Computed values

- CoPtAl in F-43m: LAK near-Fermi-level density of states (DOS, window half-width ≈ 0.2 eV) 1.246 states/eV per atom, mean Fermi speed 2.481 10⁵ m/s, spin polarisation in the vicinity of the Fermi level -72.14 %, highest spin magnetic moment among all atomic sites 2.230 μB
- K2AuGaI6 in P4/mmm: WC (remark: doubtful) near-Fermi-level density of states (DOS, window half-width ≈ 0.2 eV) 0.129 states/eV per atom
- TaNb2Ru3 in P4/mmm, -3.6% biaxial strain in the (100) plane: GGA-PBE near-Fermi-level density of states (DOS, window half-width ≈ 0.2 eV) 1.175 states/eV per atom, strain energy E$_s$ 36.41 meV per atom, mean in-plane stress (negative in compression) -7.130 GPa
- LiAuAgAl in F$\bar{4}$3m: GGA-PBEsol near-Fermi-level density of states (DOS, window half-width ≈ 0.2 eV) 0.264 states/eV per atom, mean Fermi speed 12.15 10⁵ m/s
- TaWC$_2$ in R$\bar{3}$m, (10$\bar{1}$0) biaxial strain, ε = -4.5%: GGA-PBEsol near-Fermi-level density of states (DOS, window half-width ≈ 0.2 eV) 0.394 states/eV per atom, mean Fermi speed 6.919 10⁵ m/s, strain energy E$_s$ 98.23 meV per atom, mean in-plane stress (negative in compression) -34.49 GPa
- VMoCo2Si2 in P-4m2, at 4.5 GPa: GGA-PBEsol (remark: doubtful) near-Fermi-level density of states (DOS, window half-width ≈ 0.2 eV) 0.939 states/eV per atom
- Pt$_2$Si$_3$ in P$\bar{3}$m1: LAK near-Fermi-level density of states (DOS, window half-width ≈ 0.2 eV) 0.391 states/eV per atom
- PbC in R-3m: SCAN near-Fermi-level density of states (DOS, window half-width ≈ 0.2 eV) 0.334 states/eV per atom, mean Fermi speed 7.861 10⁵ m/s